Computed values

crystal  symmetry  functional  result
Ru₅Sc₂Si₂Ta  P4/mbm  r2SCAN meta-GGA  atomic volume 15.2 Å³ per atom
Br₆Cs₂KNi  P3̄m1  r²SCAN+U+rVV10  average Bader volume of Cs 37.3 Å3; average Bader volume of K 21.5 Å3; average Bader volume of Ni 11.0 Å3; average Bader volume of Br 37.0 Å3
BiO₆OsSr  P3̄1c  r2SCAN meta-GGA  size of the spin moment per osmium atom with spin-orbit interaction included 0.48 Bohr magnetons; total spin magnetization with SOC 0.91 μB per formula unit
GaGe₄Ru₅  P4/mmm  r2SCAN meta-GGA  average Ru Bader charge -0.43 e; average Ga Bader charge 0.56 e; average Ge Bader charge 0.40 e
CePt₅Sb  P1̄  r2SCAN meta-GGA  occupation n_5s per Sb atom 1.6; E_F-referenced center of mass of the occupied Sb 5s partial DOS -10.35 eV; occupation n_5p per Sb atom 3.1; E_F-referenced center of mass of the occupied Sb 5p partial DOS -4.75 eV
Zr2NiPtSn2  Pm  r2SCAN meta-GGA  average Bader volume of Zr 15.0 Å3; average Bader volume of Ni 17.9 Å3; average Bader volume of Pt 26.3 Å3; average Bader volume of Sn 24.1 Å3
CaS₄Zr₂  Cmcm  r2SCAN meta-GGA  maximum ρλ over the transport axes 69.1 ×10⁻¹⁶ Ω m²
Fe₂GaO₉Sr₃  P3̄m1  r²SCAN+U  Fe atomic magnetic moment μ(Fe) 3.27 Bohr magnetons
Pd₇Se₂Sn  I4/mmm  r2SCAN meta-GGA  ω_p 3.74 eV; square root of the mean-square Fermi velocity 3.94 ×10⁵ m/s; figure of merit ρ_0λ 15.2 ×10⁻¹⁶ Ω m²; minimum unscreened plasma frequency 3.43 eV; max. plasma freq. 3.89 eV; product of bulk resistivity and mean free path (ρ_0λ) along the optimal axis 13.0 ×10⁻¹⁶ Ω m²
AgMg₄Zr  P4/mmm  r2SCAN meta-GGA  atomic volume 20.7 Å³ per atom
CaFe4P12  Im-3  r2SCAN meta-GGA  density of states at the Fermi level 0.43 per eV per atom
As₆Ca₁₀O₂₄S  P3̄  r²SCAN shifted to the HSE06 gap  refractive index n (λ → ∞) 1.78; optical dielectric constant 3.16; refractive index n (λ = 589 nm) 1.80; static electronic birefringence 0.003; birefringence at 589 nm 0.003; ν_d 44